Calculated properties

According to r²SCAN+rVV10, the (110) surface of Al2SiTe (I-42d) has a surface formation energy of 0.8 J/m².

According to r²SCAN+rVV10, Pd2 Sn4 Sr1 (201) (Cmcm) has a surface formation energy of 0.9 J/m².

At the r²SCAN+rVV10 level, Ag1 Ba1 F1 Se1 (102) (P4/nmm) shows a surface formation energy of 0.6 J/m².

According to r²SCAN+rVV10, Sb1 Sc1 Te1 (210) (Pnma) has a surface formation energy of 0.7 J/m².